DFT results

Task: estimate the LAK on r2SCAN geometries result for an O atom (bonded to 1 In and 3 Ga; to 2 In and 2 Ga without the defect; 3.79 Å from the defect) at an O vacancy (charge +2; the missing O was bonded to 2 In and 1 Ga; nearest metals In at 1.6 Å, Ga at 2.6 Å, In at 2.6 Å, Ga at 3.1 Å and Ga at 3.6 Å) in non-crystalline In-Ga oxide of metal composition In:Ga = 1:2 (remark: such values missed their lab check; a learned potential made the glass; includes a lasting rearrangement of the glass).
Answer: ¹⁷O quadrupole coupling C_Q (eQV_zz/h) -3.05 MHz